amorphous Zn79Mg21 oxide / r2SCAN (remark: a learned potential made the glass) / low-frequency dielectric constant: 11.127
amorphous Fe<sub>82</sub>Ga<sub>6</sub>B<sub>12</sub> alloy / r2SCAN (remark: a learned potential made the glass) / isochoric specific heat capacity from harmonic phonons at 100 K: 0.233 kJ/(kg K) / isochoric specific heat capacity from harmonic phonons at 150 K: 0.326 kJ/(kg K) / isochoric specific heat capacity from harmonic phonons at 200 K: 0.379 kJ/(kg K) / isochoric specific heat capacity from harmonic phonons at 250 K: 0.410 kJ/(kg K) / isochoric specific heat capacity from harmonic phonons at 300 K: 0.430 kJ/(kg K) / isochoric specific heat capacity from harmonic phonons at 400 K: 0.453 kJ/(kg K)
amorphous Ni<sub>50</sub>W<sub>30</sub>B<sub>20</sub> alloy (at.%) / r2SCAN (remark: a learned potential made the glass) / isochoric specific heat capacity from harmonic phonons at 500 K: 0.272 kJ/(kg K) / isochoric specific heat capacity from harmonic phonons at 600 K: 0.277 kJ/(kg K)
a-Si<sub>0.69</sub>Mg<sub>0.31</sub>O<sub>0.676</sub>N<sub>0.676</sub> / r2SCAN+rVV10 (remark: a learned potential made the glass; this method failed its lab check; its conductivities tend to be low) / κ<sub>AF</sub>(300 K): 1.17 W/m·K / α(300 K): 0.547 mm²/s
a-(HfO<sub>2</sub>)<sub>0.829</sub>(Al<sub>2</sub>O<sub>3</sub>)<sub>0.105</sub>(SiO<sub>2</sub>)<sub>0.066</sub> / r2SCAN (remark: a learned potential made the glass) / low-frequency dielectric constant: 15.768
a-Ge<sub>23</sub>Si<sub>5</sub>Te<sub>62</sub>Se<sub>10</sub> / r2SCAN with HSE06's shift (remark: a learned potential made the glass; this method failed a lab check: Tauc gap, between like materials) / calculated Tauc optical gap: 0.788 eV
a-Hf<sub>0.45</sub>Mg<sub>0.39</sub>Zr<sub>0.16</sub>O<sub>1.447</sub>N<sub>0.109</sub> / r2SCAN+rVV10 (remark: a learned potential made the glass) / mass density: 6.845 g/cm3 / modulus of elasticity: 140.610 GPa / ⟨CN_cation⟩: 5.686 / avg. bond length: 2.083 Å / ΔE<sub>form</sub>: -3.316 eV/atom
a-(In<sub>2</sub>O<sub>3</sub>)<sub>0.716</sub>(Al<sub>2</sub>O<sub>3</sub>)<sub>0.119</sub>(MgO)<sub>0.165</sub> / r2SCAN+rVV10 (remark: a learned potential made the glass) / isochoric specific heat capacity from harmonic phonons at 500 K: 0.466 kJ/(kg K) / isochoric specific heat capacity from harmonic phonons at 600 K: 0.481 kJ/(kg K)
a-(HfO<sub>2</sub>)<sub>0.883</sub>(Al<sub>2</sub>O<sub>3</sub>)<sub>0.084</sub>(La<sub>2</sub>O<sub>3</sub>)<sub>0.034</sub> / r2SCAN+rVV10 (remark: a learned potential made the glass; this method failed its lab check; its conductivities tend to be low) / thermal conductivity (Allen-Feldman, 600 K): 0.977 W/m·K
amorphous Hf77Si23 oxynitride with 25% N / r2SCAN with HSE06's shift (remark: a learned potential made the glass) / calculated Tauc optical gap: 4.189 eV / n at 633 nm: 2.149
a-(SiO<sub>2</sub>)<sub>0.765</sub>(Sc<sub>2</sub>O<sub>3</sub>)<sub>0.136</sub>(Al<sub>2</sub>O<sub>3</sub>)<sub>0.068</sub>(Ta<sub>2</sub>O<sub>5</sub>)<sub>0.031</sub> / r2SCAN (remark: a learned potential made the glass) / calculated band gap including tail states: 4.407 eV
amorphous Co<sub>60</sub>Fe<sub>29</sub>P<sub>11</sub> alloy / r2SCAN (remark: a learned potential made the glass; this method failed its lab check) / phonon thermal conductivity at 300 K: 0.94 W/m·K
a-(ZrO<sub>2</sub>)<sub>0.6</sub>(Bi<sub>2</sub>O<sub>3</sub>)<sub>0.176</sub>(TiO<sub>2</sub>)<sub>0.224</sub> / r2SCAN+rVV10 (remark: a learned potential made the glass) / mass density: 6.29 g/cm3
a-(HfO<sub>2</sub>)<sub>0.67</sub>(TiO<sub>2</sub>)<sub>0.27</sub>(ZnO)<sub>0.06</sub> / r2SCAN+rVV10 (remark: a learned potential made the glass) / isochoric specific heat capacity from harmonic phonons at 500 K: 0.389 kJ/(kg K) / isochoric specific heat capacity from harmonic phonons at 600 K: 0.402 kJ/(kg K)
a-(Al<sub>2</sub>O<sub>3</sub>)<sub>0.418</sub>(TiO<sub>2</sub>)<sub>0.411</sub>(ZrO<sub>2</sub>)<sub>0.17</sub> / r2SCAN+rVV10 (remark: a learned potential made the glass; this method failed its lab check; its conductivities tend to be low) / thermal conductivity (Allen-Feldman, 600 K): 1.58 W/m·K
amorphous Ni54Ti27Hf19 / r2SCAN (remark: a learned potential made the glass; this method failed its lab check) / total thermal conductivity at 300 K: 4.30 W/m·K / charge-carrier thermal conductivity at 300 K: 3.70 W/m·K / phonon thermal conductivity at 300 K: 0.60 W/m·K